Simulation summary

At the r²SCAN+rVV10 level, HF adsorbed on bare cubic TaN(100), distorted (coverage 0.65 per nm², reacted: split into F (on Ta) and H (on Ta), 1 F-H bond opened) (remark: the thin slab distorts; the surface is metastable, as it has a lower form) shows a shortest bond from adsorbate F to surface Ta of 1.90 Å and a shortest bond from adsorbate H to surface Ta of 1.78 Å.